Computed values

1. gaseous RuMeCl3, name: trichloro(methyl)ruthenium: ωB97M-V//ωB97X-D3(BJ) (remark: a ground state's spin is unsure) weight of Ru-centered 4d orbitals in the relaxed anion's excess-electron orbital 75 %, weight of Cl-centered 3p orbitals in the relaxed anion's excess-electron orbital 22 %, excess-electron orbital RMS radius (optimised anion) 1.6 angstrom
2. gaseous RuEt(CO), name: carbonyl(ethyl)ruthenium: ωB97M-V//ωB97X-D3(BJ) (remark: a ground state's spin is unsure) weight of Ru-centered 4d orbitals in the relaxed anion's excess-electron orbital 62 %, weight of Ru-centered 5s orbitals in the relaxed anion's excess-electron orbital 34 %, excess-electron orbital RMS radius (optimised anion) 1.7 angstrom
3. gaseous RuCpEt, name: (cyclopentadienyl)(ethyl)ruthenium: ωB97M-V//ωB97X-D3(BJ) weight of Ru-centered 4d orbitals in the relaxed anion's excess-electron orbital 58 %, weight of C-centered 2p orbitals in the relaxed anion's excess-electron orbital 27 %, weight of Ru-centered 5s orbitals in the relaxed anion's excess-electron orbital 6 %, weight of the relaxed anion's excess-electron orbital outside the span of the occupied free-atom shells 5 %, excess-electron orbital RMS radius (optimised anion) 1.8 angstrom
4. gaseous RuI2, name: ruthenium diiodide: ωB97M-V//ωB97X-D3(BJ) weight of Ru-centered 4d orbitals in the relaxed anion's excess-electron orbital 64 %, weight of Ru-centered 5s orbitals in the relaxed anion's excess-electron orbital 28 %, weight of I-centered 5p orbitals in the relaxed anion's excess-electron orbital 7 %, excess-electron orbital RMS radius (optimised anion) 1.6 angstrom
5. gaseous RuF2Cl, name: chlorodifluororuthenium: ωB97M-V//ωB97X-D3(BJ) weight of Ru-centered 4d orbitals in the relaxed anion's excess-electron orbital 81 %, weight of Ru-centered 5s orbitals in the relaxed anion's excess-electron orbital 13 %, excess-electron orbital RMS radius (optimised anion) 1.2 angstrom
6. gaseous RuBr2, name: ruthenium dibromide: ωB97M-V//ωB97X-D3(BJ) weight of Ru-centered 4d orbitals in the relaxed anion's excess-electron orbital 60 %, weight of Ru-centered 5s orbitals in the relaxed anion's excess-electron orbital 33 %, weight of Br-centered 4p orbitals in the relaxed anion's excess-electron orbital 6 %, excess-electron orbital RMS radius (optimised anion) 1.6 angstrom
7. gaseous Ru(CO)2, name: dicarbonylruthenium: ωB97M-V//ωB97X-D3(BJ) weight of Ru-centered 4d orbitals in the relaxed anion's excess-electron orbital 49 %, weight of C-centered 2p orbitals in the relaxed anion's excess-electron orbital 21 %, weight of O-centered 2p orbitals in the relaxed anion's excess-electron orbital 14 %, weight of C-centered 2s orbitals in the relaxed anion's excess-electron orbital 10 %, weight of the relaxed anion's excess-electron orbital outside the span of the occupied free-atom shells 7 %, excess-electron orbital RMS radius (optimised anion) 1.9 angstrom
8. gaseous RuH(CO)4, name: tetracarbonylhydridoruthenium: ωB97M-V//ωB97X-D3(BJ) weight of Ru-centered 4d orbitals in the relaxed anion's excess-electron orbital 45 %, weight of C-centered 2p orbitals in the relaxed anion's excess-electron orbital 24 %, weight of O-centered 2p orbitals in the relaxed anion's excess-electron orbital 17 %, weight of C-centered 2s orbitals in the relaxed anion's excess-electron orbital 10 %, weight of the relaxed anion's excess-electron orbital outside the span of the occupied free-atom shells 5 %, excess-electron orbital RMS radius (optimised anion) 1.8 angstrom